Simulation summary

We ran GGA-PBEsol on silver replacing iridium (next to 8 Cu, 2 Ir and 2 Pt) in Ir3PtCu4 (C2/m) (x_Ag = 8.33%) and found that its density of states within about 0.4 eV of the Fermi level is 1.020 states/eV per atom.
We ran GGA-PBEsol on a neutral antimony-on-aluminum antisite in Al2BiSbO8 (Cmmm) (supercell size: 24 atoms, reference: pure elements) and found that its formation energy is 4.76 eV.
When Mg2YAg(110) surface (F-43m) (12.4 Å thin film) is calculated with HSE06, the theoretical band gap is 0.00 eV.
When lanthanum replacing europium in EuMg2Sb2 (P-3m1) (1/6 substitution) is calculated with r²SCAN, the density of states within about 0.4 eV of the Fermi level is 0.404 states/eV per atom, the spin polarisation near the Fermi level is 70.61 %, the net spin moment of the cell is 35.37 μB and the largest spin moment on one atom is 6.936 μB.
When Cd2MgZn3O6 (Cm) is calculated with MACE-MPA-0 (machine-learned potential), the volume is 13.7 Å³/atom.
We ran r²SCAN on a (010) slab of IrTe5 (approximately 8 Å thick, with S on the outermost Te sites) and found that its work function is 5.32 eV.
We ran HSE06 on Sc6Sn2Si (P-62m) and found that its theoretical band gap is 0.00 eV.
When a neutral gold-on-zinc antisite in NiAu2Zn (P4/mmm) (supercell size: 32 atoms, reference: pure elements) is calculated with GGA-PBEsol, the formation energy is 1.10 eV.
When MnNi5Al2 (I4/mmm) is calculated with GGA-PBEsol, the volume is 11.3 Å³/atom.
We ran r²SCAN on the (10-10) surface of Na3Sr3Sb2Bi (P-62m) (21.3 Å film) and found that its electron affinity is 2.08 eV.
When Fe5Ag3PtNi (Pmm2) is calculated with GGA-PBEsol (remark: doubtful: the cell and its end members may not have kept one structure), the energy of mixing from Fe5Pt4Ni and Fe5Ag4Ni in the Pmmm structure is -4.339 meV/atom.
We ran GGA-PBEsol on Pt4Pd4Bi (I4/mmm) and found that its volume is 15.7 Å³/atom.